Within r2SCAN meta-GGA, the Si_Bi defect in Ca4BiTe2I in I4/mmm (1 out of 4) is found to have a net spin moment of the cell of 1 μB.